DFT results

Task: estimate the DFT (PBEsol) result for a Mo_Cu center in CuBa2O3 (No. 71) (site fraction 1/5).
Answer: near-Fermi-level density of states (DOS, window half-width ≈ 0.4 eV) 0.236 states/eV per atom

Task: estimate the vdW-DF-cx result for PtTe (No. 166).
Answer: near-Fermi-level density of states (DOS, window half-width ≈ 0.4 eV) 0.467 states/eV per atom

Q: What does HSE06 hybrid DFT give for a neutral Ge_i center in SnGeSi4 (No. 164) (simulation box of 36 atoms)?
A: The near-Fermi-level density of states (DOS, window half-width ≈ 0.4 eV) is 0.096 states/eV per atom.

Q: What does GAM give for Pt3YP (No. 6)?
A: The near-Fermi-level density of states (DOS, window half-width ≈ 0.4 eV) is 0.512 states/eV per atom.

Task: estimate the r2SCAN+rVV10 result for W4Mo4Nb2Ta (No. 12).
Answer: near-Fermi-level density of states (DOS, window half-width ≈ 0.4 eV) 0.433 states/eV per atom

Task: estimate the r2SCAN+D3(BJ)-ATM result for a neutral V_Zn center (site 2 of 3) in Zn9Hf2La (No. 166) (simulation box of 36 atoms).
Answer: near-Fermi-level density of states (DOS, window half-width ≈ 0.4 eV) 0.650 states/eV per atom

Task: estimate the SG4 result for Nb4BaO6 (No. 123).
Answer: near-Fermi-level density of states (DOS, window half-width ≈ 0.4 eV) 0.268 states/eV per atom

Task: estimate the DFT (PBEsol) result for a neutral Ga vacancy (14-fold site) in YPd4Ga8 (C2/m) (26-atom cell).
Answer: near-Fermi-level density of states (DOS, window half-width ≈ 0.4 eV) 0.385 states/eV per atom

Q: What does DFT (PBEsol) give for B substituting for C (next to 6 W) in NbW2C3 (P-6m2) (1 in 12)?
A: The near-Fermi-level density of states (DOS, window half-width ≈ 0.4 eV) is 0.451 states/eV per atom.

Task: estimate the r2SCAN meta-GGA result for a neutral V_Zn center (site 1 of 3) in Zn9Mg2Sr (No. 12) (simulation box of 36 atoms).
Answer: near-Fermi-level density of states (DOS, window half-width ≈ 0.4 eV) 0.254 states/eV per atom

Task: estimate the r2SCAN+D3(BJ) result for a neutral C interstitial in Ti2ZnAl (P4/mmm) (32-atom cell) (remark: doubtful: the average over energy may be far from the value at the Fermi level itself, and can even change the other way).
Answer: near-Fermi-level density of states (DOS, window half-width ≈ 0.4 eV) 0.786 states/eV per atom

Q: What does TM give for a Sb_Ir center in Ir3Ba2O9 (No. 197) (site fraction 1/6)?
A: The near-Fermi-level density of states (DOS, window half-width ≈ 0.4 eV) is 0.488 states/eV per atom.